Calculated properties

crystal & space group & system & method & remark & electron effective mass [m_e] \\
\hline
ordered Cd0.5Mg0.5MoO4 & #3 & - & r2SCAN & - & 1.69 \\
Al3Ga3AsP5 & #8 & - & r2SCAN & doubtful & 0.36 \\
HfSSe & #12 & 2D slab, 3 ML & optB88-vdW & - & 0.47 \\
ordered Al0.75In0.25As0.5Sb0.5 & #42 & - & PBEsol & - & 0.08 \\
GaAl2B3P6 & #8 & - & PBE & doubtful & 0.34 \\
Al2Ga4P3Sb3 & #8 & - & LDA & doubtful: the gap is so narrow that the bands may be inverted & 0.11 \\
AlIn2P3 & #1 & - & PBEsol & - & 0.11 \\
ordered In0.75Ga0.25Se & #8 & - & revPBE+D3(BJ) & - & 0.08 \\
SnZrS4 & #74 & - & TPSS & - & 0.48 \\
H4MgCdO4 & C2/m & sheet, 2 layers & r2SCAN+D3(BJ) & - & 0.47 \\
Zn4Sn2SiGeN8 & P1 & - & r2SCAN & - & 0.18 \\
ordered Sn0.25Ge0.25Si0.5O2 & #5 & - & r2SCAN & - & 0.59 \\
Ga4B2Sb5P & #1 & - & r2SCAN & doubtful: the gap is so narrow that the bands may be inverted & 0.30 \\
ordered K0.5Na0.5ZnF3 & #225 & - & vdW-DF-C09 & - & 0.45 \\
HfSn2GeO8 & P2/m & - & PBEsol & - & 0.25 \\
GeSb2SeTe3 & R3m & - & rVV10 & - & 0.13 \\
β-hafnium nitride iodide & - & - & LDA & - & 1.03 \\
ordered PbGeTe0.5Se1.5 & #8 & - & PBE & - & 0.29 \\
ordered LaTa0.5Nb0.5O4 & #3 & - & PBEsol & doubtful & 2.31 \\
Mg2SiGeN4 & Pc & - & PBEsol & - & 0.31 \\
LiNa2S3 & #38 & - & PBE & - & 0.32 \\
NbYLa2O7 & #40 & - & r2SCAN & doubtful & 1.69 \\
SnHf2S6 & #12 & 2D slab, 2 ML & PW91 & - & 0.44 \\
Bi3SbTe6 & #8 & 2D slab, 2 ML & r2SCAN+D4 & - & 0.10 \\